Simulation summary

Na4EuGe2Te6 (space group C2, No. 5) by r2SCAN+rVV10 => conduction-band effective mass 0.63 m_0
SrCuGaF6 (space group C2, No. 5) by r²SCAN => conduction-band effective mass 0.64 m_0
ZrHSCl (space group R3m, No. 160) by r2SCAN+rVV10 => conduction-band effective mass 1.40 m_0
MgAl2S4 (space group R-3m, No. 166) by r2SCAN+rVV10 => conduction-band effective mass 0.48 m_0